Computed values

Crystal, Space group, Theory, Energy of mixing from HfNbSe2Te2 and HfNbS2Te2 in the Cm structure [meV/atom]
triclinic ordered HfNbSe₁.₅S₀.₅Te₂, P1, rVV10, 4.161